monoclinic TaGaAs [C2, no. 5] was studied in DFT-LDA (remark: doubtful: it includes the strain energy of another functional's geometry), where its formation energy equals -0.27 eV/atom.